First-principles data

| Crystal | Case | Theory | Remark | Ground-state Bader charge of Si [e] | Bader charge of Si with the core hole (hole charge included) [e] |
|---|---|---|---|---|---|
| low-cristobalite SiO2 (101) facet carrying trimethylsilyloxy groups at 2.4/nm² and OH at 2.4/nm² | surface Si atom (bonded to O and 2 C, and to F of the adsorbate; 1.4 Å below the adsorbate-free surface's top heavy atom) beside reacted SiF4 (split into CH3F3Si (with CH3 from the slab, with no bond to the surface) and F (on Si)), 0.61 nm⁻² coverage | r²SCAN on r²SCAN+rVV10 geometries | one of several forms of this termination; other products may be lower | 3.02 | 2.59 |